* Ge/Ge0.9375Si0.0625 interface on Si0.1875Ge0.8125(110): HSE06 + SOC E_c(second layer) - E_c(first layer) 0.0255 eV, E_v(first layer) - E_v(second layer) 0.0643 eV, calculated band gap E_g of the first layer 0.662 eV, calculated band gap E_g of the second layer 0.752 eV
* GaAs/In0.125Al0.3125Ga0.5625As0.5P0.4375Sb0.0625 interface on GaAs(001): HSE06 + SOC E_c(second layer) - E_c(first layer) 0.318 eV, E_v(first layer) - E_v(second layer) 0.176 eV, calculated band gap E_g of the first layer 1.30 eV
* R-3m NaHoS2(0001) on R-3 CrGeTe3(0001): r2SCAN+rVV10 work of separation W_sep 0.301 J/m², shortest nearest-neighbour distance across the interface 3.26 Å, interfacial dipole -1.16 eV
* Pm-3m PrB6(111) on P-62m NaO(0001): r2SCAN+rVV10 with HSE06 band edges (remark: this method failed a lab check: a barrier's change between two metals on one substrate; 4f levels left out) n-SBH 1.46 eV, p-SBH 2.51 eV
* δ-MoN-structured MoN(0001) with an Ag(001) overlayer: r2SCAN+rVV10 work of separation W_sep 1.82 J/m², min(W_sep, 2γ_metal) 1.82 J/m², Young contact angle θ_Y 66.3 deg, metal–substrate distance 1.66 Å
* MoSi2N4 on BiOI: HSE06 with r2SCAN's spin-orbit shift calculated band gap E_g of the bottom layer 2.01 eV, calculated band gap E_g of the top layer 2.40 eV
* hexagonal MoTe2(0001) covered by NiSi2(110): r2SCAN+rVV10 with HSE06 band edges (remark: this method failed a lab check: a barrier's change between two metals on one substrate) n-SBH 0.560 eV, p-SBH 0.648 eV
* LaMg2(111) on LaTe(100): r2SCAN+rVV10 work of separation W_sep 1.08 J/m², shortest nearest-neighbour distance across the interface 3.11 Å, work function difference (film minus the substrate) 0.385 eV
* BaO2(001) on Si(110), coincidence cell 3: r2SCAN+rVV10 work of separation W_sep 3.03 J/m², shortest nearest-neighbour distance across the interface 1.57 Å, interfacial dipole -0.512 eV
* CdZnTe2(100) [zincblende (110)] on SrSb2O6(10-11): r2SCAN+rVV10 work of separation W_sep 0.457 J/m², shortest nearest-neighbour distance across the interface 1.89 Å, interfacial dipole -0.672 eV
* Au2O3(010) on BP(110): r2SCAN+rVV10 work of separation W_sep 3.35 J/m², shortest nearest-neighbour distance across the interface 1.35 Å, interfacial dipole 0.480 eV
* PtSi(101) on Ga2Se3(010): r2SCAN+rVV10 (remark: this method failed a lab check: work of separation) work of separation W_sep 1.24 J/m²
* AgAlO2(11-20) on RbSmSe2(10-14): r2SCAN+rVV10 work of separation W_sep 0.774 J/m², shortest nearest-neighbour distance across the interface 2.16 Å, interfacial dipole -0.128 eV
* BAs(100)/SiC2N4(100) heterojunction, coincidence cell 2: r2SCAN+rVV10 with HSE06 band edges E_v(film) - E_v(substrate) 2.14 eV, E_c(film) - E_c(substrate) -1.67 eV
* Y3GaO6(110) covered by Cu(100): r2SCAN+rVV10 with HSE06 band edges (remark: this method failed a lab check: a barrier's change between two metals on one substrate) n-SBH 2.05 eV, p-SBH 3.38 eV
* Rh(100) on AgLaOS(001): r2SCAN+rVV10 shortest nearest-neighbour distance across the interface 2.35 Å, interfacial dipole 2.54 eV